Crystal & Space group & Case & Theory & Remark & Heat of solution at saturation [eV] & Change of volume [Å³ per solute atom] \\
\hline
alpha-Ta5Si3 & I4/mcm & dilute As impurity & r²SCAN & it replaces Si & 0.34 & 1.1 \\
stannite Cu2ZnGeTe4 & - & dilute P impurity & r2SCAN+rVV10 & it replaces Te & 0.46 & -20.8 \\
C2 Si1 V5 & I4/mcm & dilute Pt impurity & r²SCAN & it replaces Si & 1.26 & 5.6 \\
Ge2 Ni1 & Cmce & dilute In impurity & r²SCAN & it replaces Ge & -0.12 & 5.3 \\
N2 Ta1 Ti1 & P4/mmm & dilute Sn impurity & r²SCAN & it replaces Ta & 3.48 & 3.9 \\
Ge1 Si3 Ti2 & Pmmn & dilute As impurity & r²SCAN & it replaces Ge & 0.69 & 0.3 \\
tetragonal Mo5Si3 & - & dilute Ta impurity & r²SCAN & it replaces Mo & 0.04 & 2.4 \\
ScRh3Si7 & R-3c & dilute Ir solute & r²SCAN & it replaces Rh & 0.01 & 0.6 \\
ε1-Cu3Ge & Pmmn & dilute Ir solute & r²SCAN & it replaces Cu & 0.69 & 3.4 \\
Au1 Ca1 In2 & Cmcm & dilute Ni impurity & r²SCAN & it replaces Au & 0.20 & -8.0 \\
Zr3Zn3N & Fd-3m & dilute Au solute & r²SCAN & it replaces Zn & -0.09 & 2.4 \\
fluorite-type CoSi2 & - & dilute As impurity & r²SCAN & it replaces Si & 0.63 & 2.8 \\
Ge2 Ta1 & P6_222 & dilute P impurity & r²SCAN & it replaces Ge & 1.13 & -2.7 \\
Heusler Co2MnGa & Fm-3m & dilute Bi impurity & r²SCAN & it replaces Ga & 1.61 & 11.7 \\
awaruite (FeNi3) & - & dilute Sb impurity & r²SCAN & it replaces Fe & 0.60 & 7.7 \\
Al9 Ba1 Ir2 & P6/mmm & dilute Pt impurity & r²SCAN & it replaces Ir & 0.08 & 1.0 \\